We ran r2SCAN on Mn3Ti2Ge (P6_3/mmc, #194) and found that its volume per atom is 14 Å3/atom.

We ran r2SCAN on the Zr3Hf2N4(10-13) surface (P-3m1, #164) and found that its γ_surf is 1.6 J/m².

We ran r2SCAN on Ba2CaO2Br2 (I4/mmm) and found that its volume per atom is 24 Å3/atom.

We ran PET-MAD on the Sn3Pb5La2(0 1 0) surface (Cmmm, #65) and found that its machine learning force field (MLFF) energy of nondissociative H2O adsorption at MLFF-relaxed geometries is -0.21 eV.

When Heusler InCu2Tb is calculated with r2SCAN, the crystal elongation from the Wulff construction is 1, the Wulff shape flatness is 1, the Wulff-averaged surface energy is 1.37 J/m², the 5 nm particle formation energy is -0.197 eV per atom, the Wulff crystal sphericity is 0.98 and the contribution of {100} to the surface area of the equilibrium crystal shape (ECS) is 18 %.

When ZnSc3Ga5TiO15 (C2/m) is calculated with r2SCAN, the high-frequency relative permittivity is 4.04, the minimum optical phonon frequency at q = 0 is 36 cm⁻¹ and the highest optical phonon frequency for q → 0 including the nonanalytic term is 858 cm⁻¹.

When ZnAl2Ge3Te3 (C2/m) is calculated with r2SCAN, the volume per atom is 29 Å3/atom.

We ran r2SCAN on Ca2Pd4Zn3 (Cmce) and found that its K0 is 96 GPa.

When Mg2Li5N3 (R3m, #160) is calculated with r2SCAN, the mass density is 1.97 g/cm3 and the cohesive energy (E_coh) is 3.10 eV per atom.

We ran r2SCAN on GaPt2Ge (P2_1, #4) and found that its mass density is 14.13 g/cm3, its energy above the convex hull of competing phases is 193 meV per atom, its cohesive energy (E_coh) is 4.95 eV per atom and its density of states at the Fermi level is 0.30 per eV per atom.

When GaEu3O (P2_1/m, #11) is calculated with r2SCAN, the volume per atom is 24 Å3/atom.

We ran RPBE on the (11-21) surface of Fe2P (P-62m) (remark: on the first side of (11−21), next to Fe) and found that its RPBE activation energy for N2* dissociation is 2.25 eV, its DFT-RPBE N2 dissociation barrier starting from the gas-phase molecule is 1.74 eV, its RPBE dissociative adsorption energy of N2 (adjacent fragments) is -0.16 eV and its RPBE transition-state energy for N2 dissociation is 1.74 eV.

When BiSbO4 (P-1, #2) is calculated with r2SCAN, the mass density is 8.15 g/cm3, the energy above the convex hull of competing phases is 33 meV per atom and the cohesive energy (E_coh) is 4.18 eV per atom.

When Zr6ON (R32, #155) is calculated with r2SCAN, the surface energy of the most stable facet and termination is 1.64 J/m² and the electron work function for the energetically most favorable surface orientation and termination is 3.74 eV.

We ran r2SCAN on Pd7Fe2 (Fmmm, #69) and found that its G is 60 GPa and its elastic modulus is 163 GPa.

We ran r2SCAN on a neutral Si vacancy in Si7C7H9 (C2/m) (Si-rich) and found that its defect formation enthalpy ΔHf is 1.2 eV.